Calculations on interstitial Br in Rh in Fm-3m (most stable site, Br next to 6 Rh, Br taken from Br2 gas) with r2SCAN+rVV10 on rescaled r2SCAN geometries (remark: not checked against measurements; the small cell strains the interstitial, raising its energy) yield a solution energy (without zero-point energy) of 7.07 eV and a solution energy (with zero-point energy from r2SCAN) of 7.12 eV.
With optB88-vdW//rev-vdW-DF2, we obtain for CH3C adlayer on the Si-terminated CoSi2 (111) facet (1.12 nm² surface supercell) (remark: not checked against measurements; lies above a mixture of thinner and denser layers in rev-vdW-DF2) a mean formation energy per adsorbate (1.8 per nm², against CH4(g) and H2(g)) of 2.44 eV.